InNiCa (Pnma) was studied in r²SCAN, where its wavelength of the reflectance dip equals 610 nm and its R_min at the reflectivity dip equals 55 %.

Al4RhSr (Pmma) was studied in r²SCAN, where its average net Bader charge per Sr atom equals 1.29 e, its average net Bader charge per Rh atom equals -4.52 e and its average net Bader charge per Al atom equals 0.81 e.

Cs2RbMnO4 (Imm2) was studied in r2SCAN+U shifted to the HSE06 gap, where its static refractive index n(0) equals 1.76, its high-frequency relative permittivity equals 3.09, its real refractive index (589 nm) equals 1.80, its double refraction at long wavelengths equals 0.012, its optical anisotropy Δn (589 nm) equals 0.012 and its reciprocal dispersive power equals 25.

ordered Rb0.5Na0.5MgAs (P4mm) was studied in r2SCAN+rVV10 shifted to the HSE06 gap, where its computed E_onset − E_g equals 0.10 eV, its threshold energy for direct absorption of 10 per micrometer equals 2.73 eV, its linear absorption coefficient (direct transitions, 589 nm) equals 4.6 per μm and its ideal solar cell efficiency for a 0.5 μm thick absorber with direct absorption only equals 27.6 %.